Computed values

crystal  symmetry  system  theory  result
BaIrAuGa2  P4/mmm  recoil-free γ-ray resonance absorption by iridium-193  r²SCAN  iridium isomer shift referenced to metallic iridium 0.32 mm/s
Ag2P3  C2/m  -  r²SCAN  dE_g/dP -42.3 meV/GPa; calculated band-gap deformation potential dE_g/d ln V 2.99 eV; calculated volume deformation potential of the minimum direct band gap 3.62 eV; modulus of hydrostatic compression 70.8 GPa